Computed values

rhombohedral Ag3NdTe3 (11-26) (space group R-3)
functional: DFT-r2SCAN
surface energy per unit area: 0.34 J/m²

Ca<sub>3</sub>Ga<sub>2</sub>P<sub>4</sub> (calcium gallium phosphide) (space group C2/c)
functional: DFT-r2SCAN
crystallographic density D<sub>x</sub>: 3.18 g/cc
signed distance to the hull of all other phases (positive above): -3 meV per atom
atomization energy per atom: 3.88 eV/atom
experiment: density 3.174 g/cm³ (monoclinic, single crystal, 200 K, X-ray density)

intermetallic Fe<sub>5</sub>Pd (space group Cmmm)
functional: DFT-r2SCAN
largest site-resolved magnetic moment: 3.13 Bohr magnetons
net magnetization: 2.26 T
spin polarization ratio at the Fermi energy (absolute value): 55 %
lowest energy among non-FM spin configurations, referenced to FM: 95 meV per magnetic atom

Hf4ZnN2 (space group Cmcm)
functional: DFT-r2SCAN
r2SCAN plasma frequency: 3.61 eV
r2SCAN square-wire resistivity ρ (w = 8 nm, T = 300 K): 26.5 μΩ cm
phonon-limited resistivity at 77 K from the Ziman formula (r2SCAN): 3.97 μΩ cm
Drude relaxation time at 300 K (r2SCAN): 13.8 fs
temperature coefficient of resistivity (TCR) due to electron-phonon scattering at 300 K: 0.389 % per K
ratio of the largest to the smallest principal resistivity calculated with r2SCAN: 2.15

Rb<sub>2</sub>SnAs<sub>2</sub> (rubidium tin arsenide) (space group Ibam), (1 1 0) surface
functional: r2SCAN+rVV10
surface energy per unit area: 0.30 J/m²

GeH3Cl (space group Cmc21), (021) surface
functional: r2SCAN+rVV10
surface energy per unit area: 0.14 J/m²

ThCr2Si2-type SmCo2P2(102)
functional: DFT-r2SCAN
surface energy per unit area: 1.43 J/m²

SrCaCd<sub>2</sub>O<sub>4</sub> (strontium calcium cadmium oxide) (space group R-3m)
functional: DFT-HSE06
calculated minimum direct energy gap: 3.27 eV
calculated E<sub>gap</sub> with SO coupling: 3.26 eV

SnP<sub>2</sub>Se<sub>6</sub> (space group R3)
functional: optB86b-vdW
mean atomic volume: 25.7 Å³ per atom

Cs<sub>3</sub>NaS<sub>2</sub> (cesium sodium sulfide) (space group P2<sub>1</sub>/m), temperature: 600, bands: hse06, carriers: electrons, doping: 19
functional: phonons at Γ and the response to a field (r2SCAN+rVV10)
static dielectric constant used in AMSET: 9.1
effective polar phonon energy: 24 meV

ZnGa<sub>2</sub>SnP<sub>4</sub> (zinc gallium tin phosphide) (space group I-42m)
functional: an optimally tuned hybrid (PBE-based, with a spin-orbit correction)
calculated direct–fundamental bandgap difference (optimally tuned hybrid functional): 0.04 eV

indium(II) iodide (space group Pnna)
functional: r2SCANh
calculated VBM–CBM gap: 2.65 eV

Y2AgAl3 (space group R-3m)
functional: DFT-r2SCAN
calculated VBM–CBM gap: 0.00 eV

Mg<sub>2</sub>CdSe<sub>3</sub> (magnesium cadmium selenide) (space group Cc), temperature: 300, mass of: Cd, mass: 50.0
functional: Boltzmann equation in r2SCAN+rVV10, with Cd's mass set to 50
r2SCAN BTE 4ph share of heat-carrying phonon scattering at T = 300 K with mass substitution on one element: 18.8 %
mean free path Λ<sub>50</sub> at which the normalized cumulative κ<sub>lat</sub> reaches 0.5 (r²SCAN BTE, one element's mass modified, T = 300 K): 168.2 nm
BTE-calculated LTC along the a axis at 300 K using r2SCAN with one element assigned a different mass: 10.05 W/mK
κ<sub>L</sub> along b at 300 K (r2SCAN, phonon BTE, modified mass for one element): 9.29 W/mK
phonon thermal conductivity in the c direction at 300 K from the BTE with r2SCAN force constants and one element assigned a different mass: 9.71 W/mK

Zr2Fe3Ir (space group R-3m)
functional: DFT-r2SCAN
largest site-resolved magnetic moment: 2.73 Bohr magnetons
net magnetization: 0.83 T
spin polarization ratio at the Fermi energy (absolute value): 16 %
lowest energy among non-FM spin configurations, referenced to FM: 32 meV per magnetic atom

La2Ni3ZnSi4 (space group P-4m2)
functional: DFT-r2SCAN
crystallographic density D<sub>x</sub>: 6.29 g/cc
signed distance to the hull of all other phases (positive above): 16 meV per atom
atomization energy per atom: 4.92 eV/atom
DOS at E<sub>F</sub>: 0.46 per eV per atom

Hf<sub>3</sub>ZrC<sub>2</sub> (hafnium zirconium carbide) (space group R-3m)
functional: the Boltzmann equation for a metal (r2SCAN, scaled by Ziman's formula, with PBEsol's spin-orbit correction)
phonon-limited resistivity at 77 K from the Ziman formula (r2SCAN, including any spin-orbit correction): 5.50 μΩ cm

ZrGeTe (space group P4/nmm)
functional: r2SCAN+rVV10
enthalpy of formation: -0.92 eV/atom

chalcopyrite cadmium silicon arsenide
functional: DFT-HSE06
calculated VBM–CBM gap: 1.51 eV
experiment: band gap 1.55 eV (chalcopyrite, 298 K, direct)

RuAs (space group Pnma)
functional: DFT-r2SCAN
net spin moment: 0.00 μB/atom

Cd2Sn2Sb3As (space group C2), temperature: 300
functional: DFT-HSE06
remark: without scattering by electrons
phonon thermal conductivity in the direction of highest conductivity at 300 K from HSE06 Boltzmann transport calculations: 5.67 W/mK
isotopically pure mean κ<sub>L</sub> at 300 K (HSE06, BTE): 5.47 W/mK
κ<sub>ph</sub>(300 K) along a from HSE06 Boltzmann transport calculations: 5.58 W/mK
b-axis lattice thermal conductivity at 300 K (HSE06, phonon BTE): 5.39 W/mK
c-axis lattice thermal conductivity at 300 K from the Boltzmann transport equation with HSE06: 5.23 W/mK

intermetallic MnPd<sub>7</sub> (space group Fm-3m)
functional: r2SCAN+rVV10
crystallographic density D<sub>x</sub>: 11.26 g/cc
signed distance to the hull of all other phases (positive above): -2 meV per atom
atomization energy per atom: 4.51 eV/atom
DOS at E<sub>F</sub>: 1.00 per eV per atom

Hf<sub>5</sub>Sb<sub>3</sub>N (space group P6<sub>3</sub>/mcm)
functional: r2SCAN, intrinsic part, bands filled at 300 K
remark: two meshes differ by 13
r2SCAN spin Hall conductivity with spin polarization parallel to the spin current: 16 ħ/e S/cm

Pb<sub>2</sub>As<sub>3</sub>O<sub>6</sub>Br (space group P2<sub>1</sub>/m)
functional: DFT-HSE06
calculated VBM–CBM gap: 4.30 eV

inverse perovskite La<sub>3</sub>InO
functional: DFT-r2SCAN
r2SCAN resistivity of a square wire of width 8 nm at 300 K, including any spin-orbit correction: 40.0 μΩ cm
Drude relaxation time at 300 K (r2SCAN, with any spin-orbit correction): 13.0 fs
phonon-limited resistivity at 77 K from the Ziman formula (r2SCAN, including any spin-orbit correction): 4.82 μΩ cm
plasma frequency (r2SCAN, with any SOC correction): 3.75 eV
temperature coefficient of resistivity (TCR) due to electron-phonon scattering at 300 K: 0.359 % per K
ratio of worst-direction to best-direction resistivity in r2SCAN, after any SOC correction: 1.00

BaZnAsF (space group P4/nmm)
functional: DFT-r2SCAN
ε<sub>elec</sub> from r2SCAN: 6.95

intermetallic KAu<sub>3</sub>In<sub>4</sub> (space group C2/m)
functional: DFT-r2SCAN
compression modulus: 53 GPa

intermetallic W<sub>5</sub>Al (space group Cmmm)
functional: DFT-r2SCAN
compression modulus: 272 GPa

Ni<sub>5</sub>Zn<sub>2</sub>Ge (nickel zinc germanide) (space group I4/mmm)
functional: DFT-r2SCAN
enthalpy of formation: -0.21 eV/atom

CoGeSi (space group F-43m)
functional: r2SCAN, for the best-conducting or the mean polarisation
remark: above a zero of ε1 at 1.70 eV that is too damped to count
lowest plasmon energy ħω_p (highest-conductivity or averaged polarization): 20.02 eV

Sb<sub>8</sub>Se<sub>3</sub> (space group R-3m), (01-18) surface
functional: r2SCAN+rVV10
remark: perhaps lowered by a distortion
surface energy per unit area: 0.49 J/m²

intermetallic FeBe<sub>3</sub> (space group Pm-3m), (2 2 1) surface
functional: DFT-r2SCAN
workfunction: 4.63 eV